Relaxed structures from a DFT study of C on P's site next to O on P's site in InP (F-43m)

They can include metastable forms and reference structures, such as a clean host or a free molecule. Learned potentials proposed many of the starting structures, and made any amorphous part.

A periodic cell (CIn128OP126), relaxed in r2SCAN:
256
Lattice="-11.8135 11.8135 11.8135 11.8135 -11.8135 11.8135 11.8135 11.8135 -11.8135" pbc="T T T"
In 11.828 8.863 -8.852
P 13.308 7.4 -7.365
P 10.345 10.337 -7.381
In 11.827 5.912 -5.9
In 8.855 8.852 -5.925
In 8.834 14.763 -5.921
P 13.296 4.429 -4.418
P 19.187 4.43 -4.415
P 10.347 7.396 -4.435
P 7.372 10.32 -4.446
P 10.301 13.288 -4.447
P 7.368 16.248 -4.439
In 8.873 5.907 -2.968
In 5.899 8.841 -2.971
In 11.823 8.887 -2.959
In 8.839 11.808 -2.967
In 5.898 14.758 -2.971
In 2.968 17.741 -2.966
In 17.725 2.95 -2.931
In 14.771 5.913 -2.944
P 7.386 1.477 -1.479
P 4.428 4.42 -1.487
P 10.339 4.428 -1.478
P 16.243 4.43 -1.467
P 7.382 7.371 -1.489
P 13.291 7.398 -1.48
P 4.432 10.325 -1.487
P 10.315 10.336 -1.486
P 1.499 13.286 -1.482
P 7.371 13.289 -1.482
P 4.436 16.254 -1.483
P 1.5 19.205 -1.467
In 0.007 0.005 0.01
In 5.902 0.01 0
In 8.872 2.941 -0.001
In 14.766 2.942 -0.002
In 20.679 2.941 0.008
In 2.943 2.958 -0.006
In 5.918 5.884 -0.02
In 11.825 5.908 -0.012
In 2.952 8.85 -0.02
In 8.851 8.855 -0.016
In 0.031 11.801 -0.003
In 5.902 11.808 -0.01
In 11.784 11.817 -0.002
In 2.963 14.773 -0.003
In 8.845 14.773 -0.002
In 0.018 17.718 0
P 1.491 -1.458 1.499
P 7.366 -1.453 1.496
P -1.468 1.473 1.496
P 4.413 1.478 1.477
P 10.342 1.463 1.483
P 16.24 1.461 1.469
P 1.463 4.424 1.481
P 7.39 4.424 1.482
P 13.294 4.43 1.47
P 4.432 7.363 1.453
P 10.355 7.402 1.461
P 1.493 10.315 1.483
P 7.379 10.331 1.472
P -1.412 13.262 1.506
P 4.435 13.286 1.479
P 10.305 13.287 1.482
P 1.498 16.248 1.486
P 7.366 16.242 1.488
P -1.45 19.195 1.483
In 14.775 -0.03 2.947
In 5.906 2.93 2.94
In 11.829 2.942 2.946
In 17.713 2.946 2.939
In 2.951 5.909 2.928
In 8.911 5.898 2.919
In 14.783 5.913 2.932
In 5.893 8.844 2.91
In -0.041 8.856 2.921
In 2.958 11.814 2.949
In -2.934 17.712 2.946
In 11.802 -2.959 2.965
In 5.895 -2.899 3.011
In 2.955 0.016 2.998
In 8.852 0.008 2.976
In 20.667 -0.019 2.952
In 0.004 2.951 2.99
In -2.957 5.906 2.96
In 11.827 8.881 2.952
In -2.952 11.818 2.951
In 8.846 11.813 2.96
In 0.035 14.765 2.972
In 5.9 14.764 2.971
In 2.963 17.734 2.968
P 16.266 -1.561 4.352
P 10.332 -1.471 4.443
P 13.306 1.464 4.422
P 19.183 1.464 4.412
P -1.477 4.438 4.449
P 4.379 4.396 4.436
P 10.36 4.432 4.43
P 16.246 4.432 4.417
P 1.415 7.337 4.394
P 7.422 7.42 4.403
P 13.315 7.399 4.407
P -1.479 10.333 4.433
P 4.463 10.323 4.437
P 10.33 10.339 4.432
P -1.453 16.242 4.434
P 4.43 16.245 4.447
P 7.362 -4.413 4.457
P 4.453 -1.391 4.519
P 1.505 1.507 4.485
P 7.377 1.497 4.463
P 1.498 13.274 4.455
P 7.368 13.274 4.45
In 6.206 5.611 5.623
In 2.746 8.996 5.718
In 5.896 -5.898 5.931
In 14.771 -2.971 5.876
In 2.959 -2.92 5.928
In 8.846 -2.935 5.923
In 17.712 -0.053 5.854
In -0.001 0.008 5.917
In 11.827 -0.002 5.905
In 8.899 2.943 5.919
In 14.78 2.946 5.896
In 11.862 5.911 5.885
In -2.964 8.858 5.907
In 8.883 8.88 5.947
In -0.011 11.813 5.918
In -2.96 14.767 5.881
In 2.964 14.764 5.928
In 8.846 14.761 5.925
In 0.005 5.876 5.979
In 5.922 11.802 5.956
In 5.888 0.134 6.055
In 2.953 2.947 6.056
O 3.684 7.281 7.057
P 4.426 -4.413 7.4
P 10.339 -4.428 7.372
P 16.239 -4.448 7.366
P 13.304 -1.491 7.368
P 1.501 -1.43 7.405
P 7.38 -1.45 7.407
P 16.256 1.448 7.351
P 10.364 1.477 7.397
P 7.437 4.442 7.441
P 13.314 4.431 7.378
P -1.502 7.376 7.391
P 10.414 7.412 7.359
P 7.31 10.243 7.428
P -4.44 10.346 7.371
P 1.462 10.324 7.428
P -1.488 13.292 7.38
P 4.433 13.28 7.408
P 10.31 13.258 7.387
P -4.422 16.244 7.373
P 1.509 4.474 7.478
P 4.531 1.696 7.63
C 4.233 7.14 8.138
In 14.761 -5.921 8.844
In 11.817 -2.958 8.849
In 14.776 -0.008 8.842
In -0.03 2.948 8.833
In 8.951 5.969 8.84
In -5.898 14.765 8.846
In 8.863 -5.901 8.858
In 5.897 -2.927 8.878
In 8.868 0.014 8.875
In 2.971 0.081 8.886
In 11.836 2.966 8.869
In -2.973 5.896 8.876
In 5.816 8.706 8.918
In -0.003 8.791 8.894
In -5.912 8.869 8.853
In 11.86 8.885 8.867
In -8.847 11.832 8.852
In -2.954 11.803 8.859
In 2.978 11.796 8.895
In 8.828 11.762 8.864
In 0.001 14.759 8.86
In 5.952 3.346 9.302
In 3.031 5.439 9.419
P 10.331 -7.392 10.334
P 7.382 -4.422 10.33
P 13.288 -4.443 10.328
P 10.355 -1.475 10.335
P 4.43 -1.441 10.346
P 1.412 1.478 10.336
P -1.491 4.432 10.345
P 10.353 4.428 10.342
P -4.447 7.393 10.341
P 7.442 7.359 10.336
P -7.384 10.348 10.336
P -1.479 10.322 10.336
P 10.353 10.333 10.34
P 1.47 13.273 10.34
P 7.385 13.27 10.346
P 7.429 1.495 10.359
P 1.467 7.331 10.367
P 4.414 10.29 10.371
In 2.838 3.287 11.5
In 6.022 5.531 11.467
In 5.914 -5.901 11.813
In 11.803 -5.91 11.808
In 2.955 -2.928 11.805
In 8.839 -2.924 11.801
In 5.883 0.081 11.815
In -5.916 5.923 11.832
In 2.951 8.774 11.844
In -8.849 8.876 11.831
In -2.981 8.878 11.824
In 8.88 8.851 11.821
In 0.006 11.781 11.821
In 5.905 11.786 11.813
In 8.923 2.911 11.856
In -0.059 5.938 11.86
P 4.336 1.678 13.095
P 4.519 7.156 13.08
P 7.386 -7.387 13.289
P 4.436 -4.414 13.276
P 10.306 -4.43 13.267
P 1.473 -1.452 13.279
P 7.365 -1.436 13.274
P 1.403 4.437 13.309
P 7.437 4.396 13.295
P -7.373 7.416 13.325
P -1.535 7.408 13.323
P 1.486 10.301 13.296
P 7.382 10.308 13.284
In 2.963 0.124 14.647
In 5.892 8.719 14.639
In 5.878 2.949 14.701
In 2.97 5.891 14.693
In 5.903 -2.924 14.752
In -0.036 2.954 14.775
In -2.989 5.913 14.791
P 7.372 -4.416 16.23
P 4.412 -1.4 16.168
P 1.47 1.487 16.226
P 7.366 1.49 16.21
P 4.427 4.426 16.215
P 1.494 7.363 16.208
P 7.386 7.365 16.222
P -1.51 4.43 16.258
In 5.901 -5.896 17.709
In 2.97 -2.902 17.672
In 0.006 0.009 17.71
In 5.904 0.011 17.693
In 2.951 2.964 17.698
In 0.003 5.906 17.698
In 5.905 5.889 17.696
P 4.425 -4.399 19.167
P 1.497 -1.455 19.183
P 4.434 1.489 19.18
P 1.461 4.418 19.188
In -0.018 2.937 20.664
P 1.473 1.478 22.146

A periodic cell (CIn128OP126), relaxed in HSE06:
256
Lattice="-11.8042 11.8042 11.8042 11.8042 -11.8042 11.8042 11.8042 11.8042 -11.8042" pbc="T T T"
In 11.801 8.851 -8.852
P 13.281 7.38 -7.376
P 10.324 10.33 -7.382
In 11.801 5.906 -5.904
In 8.85 8.852 -5.904
In 14.726 8.873 -5.882
In 11.794 11.811 -5.905
In 8.847 14.753 -5.906
P 10.327 7.38 -4.422
P 7.373 10.326 -4.426
P 13.259 10.344 -4.411
P 10.322 13.284 -4.425
P 7.374 16.229 -4.427
In 8.85 5.898 -2.951
In 14.773 5.905 -2.968
In 5.893 8.847 -2.956
In 5.901 2.93 -2.929
In 11.794 8.859 -2.935
In 8.852 11.8 -2.95
In 5.898 14.757 -2.946
In 2.965 17.704 -2.932
P 4.404 4.429 -1.496
P 10.331 4.422 -1.478
P 16.261 4.428 -1.512
P 7.374 7.376 -1.479
P 13.29 7.377 -1.485
P 4.416 10.326 -1.483
P 10.329 10.344 -1.455
P 7.372 13.275 -1.473
P 7.372 1.439 -1.438
P 4.452 16.241 -1.442
P 1.511 19.187 -1.438
In 11.806 -0.003 0.002
In 2.954 2.945 -0.005
In 8.851 2.948 0.001
In 14.775 2.956 -0.024
In 5.886 5.901 -0.014
In 11.81 5.9 -0.005
In 2.921 8.844 -0.033
In 8.849 8.852 0
In 14.747 8.854 0.01
In 5.894 11.798 0.002
In 8.868 14.723 0.003
In 2.954 14.753 0.002
In 0.003 17.708 0.001
In 5.914 -0.058 0.06
P 1.484 -1.483 1.481
P 13.269 -1.485 1.483
P 19.176 -1.46 1.458
P 4.433 1.467 1.481
P 10.327 1.472 1.478
P 16.23 1.475 1.468
P 1.474 4.426 1.465
P 7.371 4.43 1.468
P 13.29 4.42 1.464
P 4.41 7.383 1.458
P 10.333 7.376 1.471
P 1.476 10.329 1.468
P 7.376 10.327 1.476
P 13.274 10.332 1.484
P 4.435 13.29 1.483
P 1.478 16.232 1.478
P 7.38 -1.564 1.575
In 17.706 -2.943 2.945
In 14.752 -0.005 2.949
In 20.654 0.004 2.943
In 0.002 2.948 2.944
In 11.809 2.949 2.949
In 17.704 2.95 2.947
In 2.947 5.905 2.943
In 8.853 5.903 2.946
In 14.756 5.898 2.949
In 0 8.855 2.947
In 5.894 8.853 2.945
In -2.948 11.803 2.949
In 2.955 11.807 2.949
In 8.853 11.814 2.944
In 0.002 14.75 2.949
In 2.964 -0.013 2.953
In 8.858 -0.004 2.955
In 5.904 2.954 2.952
In 11.799 8.855 2.959
In 5.931 14.744 2.967
In 2.955 17.7 2.955
In 5.995 -3.045 3.18
P 10.241 -1.567 4.42
P 16.212 -1.493 4.429
P 13.247 1.442 4.431
P 1.482 1.469 4.424
P 7.375 1.473 4.428
P 19.174 1.469 4.425
P -1.474 4.425 4.424
P 4.424 4.431 4.423
P 10.332 4.428 4.426
P 16.22 4.413 4.429
P 1.481 7.385 4.425
P 7.379 7.38 4.424
P 13.282 7.375 4.427
P -1.463 10.339 4.429
P 4.443 10.347 4.429
P 10.331 10.336 4.429
P -4.424 13.277 4.427
P 1.509 13.312 4.431
P 7.44 13.323 4.439
P -1.477 16.227 4.426
P 4.518 16.318 4.42
P 4.433 -1.482 4.464
O 7.104 -4.153 4.705
In 6.001 -5.692 5.821
In 8.643 -3.051 5.821
In 14.723 -2.994 5.887
In 11.746 -0.059 5.886
In 5.882 0.028 5.922
In 17.694 -0.01 5.9
In 14.735 2.931 5.901
In 2.944 2.961 5.899
In 8.849 2.954 5.9
In 0.002 5.907 5.898
In 5.903 5.905 5.9
In 11.809 5.902 5.908
In 17.701 5.898 5.899
In -2.947 8.858 5.899
In 2.96 8.865 5.9
In 8.863 8.856 5.902
In -5.904 11.804 5.903
In 0.02 11.823 5.901
In 5.944 11.836 5.887
In -2.952 14.75 5.908
In 3.009 14.813 5.886
P 10.253 -4.491 7.222
P 4.435 -4.391 7.365
P 16.223 -4.435 7.372
P 7.341 -1.485 7.365
P 13.258 -1.497 7.355
P 4.41 1.496 7.393
P 10.321 1.465 7.367
P 16.223 1.47 7.381
P 1.471 4.433 7.379
P 7.374 4.428 7.382
P 13.287 4.426 7.388
P -7.377 7.375 7.38
P -1.474 7.38 7.378
P 4.429 7.382 7.378
P 10.342 7.382 7.389
P -4.424 10.327 7.38
P 1.481 10.336 7.381
P 7.386 10.336 7.372
P -7.376 13.274 7.387
P -1.475 13.272 7.388
P 4.448 13.301 7.356
P -4.431 16.217 7.389
P 1.486 16.238 7.368
In 11.734 -3.003 8.748
In 5.954 14.825 8.748
In 8.851 -5.9 8.818
In 14.711 -5.914 8.81
In 8.85 -0.018 8.837
In 14.736 -0.016 8.839
In 11.803 2.942 8.847
In 5.908 8.862 8.848
In 2.967 11.823 8.839
In 8.865 11.848 8.81
In 0.009 14.756 8.847
In 5.883 -2.933 8.878
In 2.94 0.011 8.866
In -0.002 2.953 8.855
In 5.895 2.961 8.869
In -2.942 5.892 8.851
In 2.955 5.903 8.854
In 8.857 5.905 8.853
In -5.897 8.848 8.854
In -0.002 8.857 8.858
In 11.824 8.853 8.875
In -8.845 11.796 8.867
In -2.949 11.79 8.872
P 10.325 -7.375 10.303
P 7.379 -4.429 10.314
P 13.236 -4.427 10.279
P 4.412 -1.462 10.347
P 10.327 -1.506 10.292
P 1.467 1.484 10.341
P 7.378 1.465 10.319
P 13.281 1.471 10.324
P -1.473 4.424 10.338
P 4.411 4.426 10.349
P 10.333 4.424 10.326
P -4.418 7.369 10.328
P 1.48 7.382 10.331
P 7.378 7.381 10.326
P -7.363 10.314 10.348
P 4.429 10.339 10.321
P 10.326 10.35 10.308
P 1.479 13.278 10.325
P 7.377 13.323 10.279
P -1.486 10.303 10.362
In 8.857 -8.845 11.786
In 5.907 -5.9 11.795
In 11.796 -5.906 11.786
In 8.851 -2.957 11.795
In -0.007 0.028 11.838
In 5.9 0.008 11.814
In 11.799 -0.02 11.78
In 8.855 2.945 11.799
In 2.923 2.958 11.838
In -5.859 5.912 11.842
In 0.032 5.887 11.808
In 5.903 5.906 11.805
In -2.962 8.81 11.842
In 2.957 8.861 11.807
In 8.854 8.869 11.79
In -11.798 11.8 11.799
In 5.911 11.834 11.772
In -8.796 8.841 11.864
P 10.329 -10.328 13.27
P 7.378 -7.379 13.275
P 4.428 -4.43 13.277
P 10.33 -4.427 13.275
P 7.38 -1.477 13.277
P -1.453 1.516 13.334
P 4.423 1.481 13.288
P 10.335 1.465 13.268
P -4.377 4.428 13.324
P 1.435 4.403 13.334
P 7.379 4.422 13.275
P -1.477 7.327 13.324
P 4.427 7.379 13.28
P 10.325 7.384 13.272
P -7.289 7.374 13.379
In -2.513 5.464 14.716
In 2.941 5.902 14.748
In 8.852 -5.902 14.752
In 5.896 -2.946 14.755
In 2.929 0.022 14.761
In 5.9 2.955 14.763
In 8.852 5.902 14.75
In 0.011 8.823 14.771
In -0.117 3.068 14.944
P 7.375 -4.425 16.23
P 4.416 -1.466 16.228
P 1.453 1.497 16.241
C -1.425 4.375 16.229
P 4.419 4.423 16.233
P 1.432 7.315 16.243
P 7.375 7.376 16.228
In -2.755 3.126 17.499
In -0.176 5.706 17.499
In 2.951 -2.95 17.707
In 0.001 0.011 17.722
In 2.94 2.95 17.722
In 5.899 5.892 17.706
P -4.363 4.502 19.026
P -1.491 1.535 19.123
P 1.416 4.442 19.123
P 1.481 -1.477 19.191
In 0.005 2.946 20.631
P 1.475 1.475 22.129

A periodic cell (CIn128OP126), relaxed in DD-r2SCAN (10.3% exact exchange):
256
Lattice="-11.784 11.784 11.784 11.784 -11.784 11.784 11.784 11.784 -11.784" pbc="T T T"
In 11.78 8.836 -8.836
P 13.258 7.367 -7.362
P 10.305 10.313 -7.367
In 11.78 5.896 -5.892
In 8.834 8.837 -5.892
In 14.702 8.856 -5.872
In 11.774 11.791 -5.894
In 8.832 14.728 -5.895
P 7.36 4.405 -4.406
P 13.267 4.426 -4.428
P 10.309 7.368 -4.413
P 7.36 10.31 -4.416
P 13.237 10.326 -4.403
P 7.361 16.201 -4.418
P 4.419 19.146 -4.415
In 14.75 5.895 -2.964
In 5.89 2.925 -2.922
In 8.834 5.888 -2.945
In 5.883 8.832 -2.949
In 11.774 8.845 -2.929
In 8.837 11.781 -2.942
In 5.887 14.731 -2.94
In 2.959 17.674 -2.926
P 1.472 1.473 -1.475
P 4.396 4.422 -1.491
P 10.313 4.415 -1.475
P 16.233 4.42 -1.509
P 7.361 7.364 -1.474
P 13.269 7.364 -1.483
P 4.408 10.309 -1.479
P 10.311 10.327 -1.451
P 1.473 13.253 -1.476
P 7.36 13.255 -1.467
P 7.358 1.437 -1.434
P 4.443 16.213 -1.439
P 1.508 19.155 -1.434
In 11.785 -0.002 0.003
In 17.684 0.03 -0.031
In 2.949 2.94 -0.003
In 8.836 2.944 0.002
In 14.75 2.951 -0.023
In 5.875 5.891 -0.012
In 11.791 5.89 -0.005
In 2.915 8.829 -0.032
In 8.834 8.837 0.002
In 14.721 8.84 0.011
In 5.884 11.778 0.004
In 2.948 14.728 0.003
In 8.851 14.703 0.009
In 0.001 17.678 0.002
In 5.903 -0.058 0.062
P 1.481 -1.481 1.48
P 13.246 -1.481 1.482
P 19.142 -1.457 1.456
P 4.426 1.464 1.48
P 10.31 1.471 1.476
P 16.201 1.473 1.467
P 1.471 4.419 1.465
P 7.358 4.423 1.466
P 13.267 4.412 1.463
P -1.472 7.364 1.47
P 4.402 7.371 1.456
P 10.316 7.364 1.469
P 1.472 10.312 1.467
P 7.362 10.31 1.475
P 13.251 10.315 1.482
P 4.427 13.267 1.482
P 1.474 16.203 1.476
P 7.368 -1.561 1.573
In 17.676 -2.938 2.941
In 2.962 -0.016 2.95
In 14.727 -0.004 2.946
In 20.618 0.004 2.939
In 0.003 2.942 2.941
In 5.894 2.949 2.948
In 11.789 2.945 2.945
In 17.673 2.945 2.944
In 2.942 5.895 2.939
In 8.838 5.893 2.942
In 14.73 5.888 2.946
In 0 8.84 2.944
In 5.883 8.837 2.941
In -2.943 11.783 2.946
In 2.949 11.787 2.946
In 8.837 11.793 2.941
In 0.001 14.724 2.945
In 8.844 -0.003 2.951
In 11.779 8.84 2.955
In 5.919 14.718 2.963
In 2.948 17.669 2.951
In 5.992 -3.047 3.172
P 10.224 -1.564 4.413
P 16.184 -1.49 4.423
P 13.223 1.439 4.425
P 1.481 1.464 4.417
P 7.362 1.471 4.422
P 19.14 1.467 4.419
P -1.471 4.417 4.418
P 4.416 4.424 4.417
P 10.314 4.421 4.42
P 16.191 4.406 4.423
P 1.478 7.373 4.419
P 7.366 7.368 4.418
P 13.259 7.363 4.42
P -1.46 10.322 4.423
P 4.435 10.329 4.423
P 10.313 10.318 4.423
P -4.417 13.255 4.42
P 1.506 13.29 4.425
P 7.426 13.3 4.433
P -1.476 16.2 4.42
P 4.509 16.289 4.413
P 4.43 -1.485 4.455
O 7.108 -4.162 4.683
In 5.997 -5.687 5.806
In 8.632 -3.052 5.806
In 14.698 -2.989 5.879
In 11.725 -0.059 5.878
In 5.873 0.027 5.912
In 17.663 -0.01 5.892
In 8.833 2.95 5.892
In 14.709 2.925 5.893
In 2.939 2.955 5.89
In 0.001 5.897 5.889
In 5.892 5.895 5.892
In 11.789 5.892 5.9
In 17.67 5.887 5.89
In -2.942 8.843 5.89
In 8.848 8.84 5.894
In 2.955 8.85 5.892
In -5.894 11.784 5.894
In 0.02 11.804 5.893
In 5.934 11.815 5.879
In -2.947 14.725 5.9
In 3.004 14.788 5.878
In -5.895 17.665 5.894
P 10.236 -4.484 7.212
P 4.433 -4.386 7.349
P 7.331 -1.488 7.349
P 13.236 -1.494 7.344
P 4.44 13.277 7.344
P 16.196 -4.427 7.361
P -1.479 1.477 7.368
P 4.404 1.492 7.381
P 10.303 1.462 7.356
P 16.194 1.468 7.37
P 1.468 4.425 7.368
P 7.361 4.421 7.371
P 13.263 4.418 7.377
P -1.472 7.368 7.366
P 4.42 7.369 7.368
P 10.324 7.369 7.378
P -4.417 10.31 7.369
P 1.478 10.319 7.37
P 7.373 10.318 7.361
P -1.473 13.25 7.377
P -7.364 13.251 7.375
In 11.714 -2.998 8.733
In 5.943 14.799 8.733
In 8.836 -5.891 8.806
In 14.686 -5.904 8.797
In 8.834 -0.021 8.82
In 14.71 -0.016 8.825
In -0.003 2.949 8.842
In 11.782 2.937 8.833
In -2.938 5.883 8.837
In 2.948 5.893 8.842
In 8.841 5.895 8.839
In -5.888 8.833 8.84
In -0.002 8.842 8.844
In 5.897 8.847 8.835
In 2.961 11.803 8.825
In 8.849 11.827 8.797
In 0.008 14.732 8.833
In 5.874 -2.929 8.862
In 2.935 0.011 8.852
In 5.884 2.956 8.855
In 11.804 8.839 8.862
In -8.831 11.776 8.854
In -2.945 11.77 8.858
P 10.308 -7.363 10.289
P 7.366 -4.421 10.298
P 13.213 -4.419 10.262
P 4.406 -1.46 10.329
P 10.309 -1.504 10.275
P 1.464 1.481 10.325
P 7.365 1.461 10.301
P -1.472 4.418 10.323
P 4.402 4.418 10.333
P 10.314 4.416 10.309
P -4.412 7.357 10.312
P 1.474 7.37 10.317
P 7.365 7.368 10.31
P -7.351 10.296 10.332
P -1.484 10.286 10.345
P 4.42 10.321 10.305
P 10.307 10.333 10.293
P 1.477 13.256 10.308
P 7.364 13.301 10.262
In 8.841 -8.831 11.768
In 5.897 -5.89 11.777
In 11.776 -5.896 11.768
In 8.835 -2.951 11.777
In -0.008 0.029 11.82
In 5.889 0.008 11.795
In 11.778 -0.02 11.761
In 8.839 2.938 11.779
In 2.916 2.953 11.82
In -5.851 5.901 11.823
In 0.027 5.878 11.793
In 5.892 5.895 11.786
In -8.78 8.826 11.846
In -2.956 8.796 11.822
In 2.951 8.846 11.788
In 8.838 8.854 11.772
In -11.778 11.78 11.781
P 10.311 -10.31 13.249
P 10.317 1.462 13.247
P 7.365 -7.367 13.254
P 4.42 -4.422 13.256
P 7.367 -1.475 13.256
P -1.452 1.514 13.313
P 4.415 1.478 13.266
P -4.372 4.426 13.307
P 1.431 4.397 13.313
P 7.365 4.413 13.253
P -1.481 7.317 13.307
P 4.42 7.367 13.259
P 10.306 7.371 13.25
P -7.278 7.361 13.357
In 8.837 -5.892 14.728
In 5.885 -2.94 14.731
In 2.921 0.024 14.738
In 5.889 2.95 14.739
In -2.528 5.473 14.712
In 2.936 5.893 14.725
In 8.836 5.892 14.726
In 0.012 8.81 14.747
In -0.123 3.068 14.918
P 7.362 -4.417 16.204
P 4.407 -1.462 16.202
P 1.447 1.499 16.213
C -1.427 4.372 16.207
P 4.411 4.416 16.207
P 1.429 7.303 16.217
P 7.362 7.363 16.202
In -2.752 3.118 17.474
In -0.173 5.697 17.474
In 2.945 -2.944 17.678
In 0.001 0.011 17.693
In 2.934 2.945 17.693
P -4.355 4.494 18.996
P -1.489 1.531 19.094
P 1.414 4.434 19.094
P 1.478 -1.474 19.159
In 0.005 2.94 20.598
